Calculated properties

gas-phase reaction between InF₃ and SiF₂ yielding the insertion product In(SiF₃)F₂ / ωB97X-D3(BJ) / product In-F distance for the bond that was broken 3.39 Å / product Mayer bond order for the broken indium–fluorine bond 0.00 / r(In–Si) for the bond formed in the product 2.51 Å / Mayer bond order of the new In-Si bond in the product 0.91 / r(Si–F) for the bond formed in the product 1.58 Å / Mayer bond order of the new Si-F bond in the product 1.18